Calculated properties

[DFT-LDA] PdAu2In in P3m1, trigonal, -2.25% [11-20] uniaxial strain, lateral dimensions fixed: density of states within about 0.2 eV of the Fermi level = 0.366 states/eV per atom, mean Fermi velocity = 7.384 10⁵ m/s